r²SCAN+rVV10 gives the Cs6NaPb5Br18 (210) surface (space group P-1) a surface formation energy of 0.24 J/m².
r2SCAN gives the RhPt6Ge (119) surface (space group Amm2) a surface formation energy of 1.58 J/m².
r2SCAN gives the (001) surface of PdSn (space group Pnma) a surface formation energy of 1.04 J/m².
r²SCAN+rVV10 gives the CsRb3Cd4Cl12 (310) surface (space group Im-3) (remark: perhaps lowered by a distortion) a surface formation energy of 0.40 J/m².
r2SCAN predicts that the NaGaSiO4 (11-20) surface (space group R3) has a surface formation energy of 1.07 J/m².
r2SCAN predicts that the ScTi2Tc4 (0001) surface (space group R-3m) has a surface formation energy of 2.70 J/m².
r2SCAN gives the SrLa4O7 (001) surface (space group C2/m) a surface formation energy of 0.74 J/m².
r2SCAN predicts that the MnCoAs2 (10-10) surface (space group P-3m1) has a surface formation energy of 1.14 J/m².
r²SCAN+D4 gives the Ta2Sb3S4 (001) surface (space group P-1) a surface formation energy of 0.14 J/m².
r2SCAN gives the (111) surface of Fe2PdPt (space group P4/mmm) a surface formation energy of 1.82 J/m².
r²SCAN+U predicts that the Mn2Cr5SbO12 (10-10) surface (space group P-3m1) has a surface formation energy of 1.76 J/m².
PBEsol gives the LiNi2Si2 (114) surface (space group I4/mmm) (NM calculation) a surface formation energy of 1.30 J/m².
r²SCAN+rVV10 gives the CuMg2InSe4 (201) surface (space group Cm) a surface formation energy of 0.60 J/m².
r²SCAN+rVV10 predicts that the (212) surface of Pt2NiAl (space group P4/mmm) has a surface formation energy of 2.34 J/m².
r²SCAN+rVV10 predicts that the RaAg2GeS4 (211) surface (space group Ama2) (remark: may be polar) has a surface formation energy of 0.65 J/m².
r2SCAN predicts that the CdZnO2 (110) surface (space group I-42d) has a surface formation energy of 1.01 J/m².
r2SCAN gives the (10-10) surface of WMoB8 (space group P-6m2) a surface formation energy of 2.92 J/m².
r2SCAN gives the TlInCl2 (210) surface (space group P213) a surface formation energy of 0.16 J/m².
r2SCAN gives the (110) surface of Ca3Zn3Te2O12 (space group Ia-3d) a surface formation energy of 1.32 J/m².
r2SCAN gives the MgTiGe3O9 (2-1-13) surface (space group R-3) a surface formation energy of 1.23 J/m².
r2SCAN predicts that the sodium orthoborate (10-2) surface (space group P21/c) has a surface formation energy of 0.57 J/m².
r2SCAN gives the ErMgAu (21-31) surface (space group P-62m) a surface formation energy of 1.19 J/m².
r2SCAN gives the Pd2GeSi (011) surface (space group P21/m) a surface formation energy of 1.06 J/m².
r2SCAN predicts that the W8C7 (10-10) surface (space group P-6m2) has a surface formation energy of 3.10 J/m².
r2SCAN predicts that the CrB-type HfAl (061) surface has a surface formation energy of 2.01 J/m².
r2SCAN predicts that the BeGa2SiN4 (230) surface (space group Pc) (remark: may be polar) has a surface formation energy of 1.97 J/m².
r2SCAN gives the Ba3Ca4H12BrCl (10-10) surface (space group P-6) a surface formation energy of 0.44 J/m².
r2SCAN gives the LaPd3Se4 (110) surface (space group Pm-3n) a surface formation energy of 0.68 J/m².
r2SCAN gives the (10-11) surface of RhSi (space group P63/mmc) (another cut) (remark: perhaps lowered by a distortion) a surface formation energy of 1.53 J/m².
r²SCAN+rVV10 predicts that the Rb3BAs2 (11-1) surface (space group C2/c) has a surface formation energy of 0.22 J/m².
r2SCAN gives the Co3Al5O12 (01-18) surface (space group R3) (NM calculation) (remark: may be polar) a surface formation energy of 2.56 J/m².
r²SCAN+rVV10 gives the Be3ZnGa4As4Te4 (010) surface (space group P2221) a surface formation energy of 0.79 J/m².